Computed values

| crystal | symmetry | case | theory | electronic density of states near the Fermi level (within about 0.2 eV) [states/eV per atom] |
|---|---|---|---|---|
| cubic WAl$_{12}$ | Im$\bar{3}$, cubic | (001)-oriented surface, 3.8 Å film | PBEsol | 0.567 |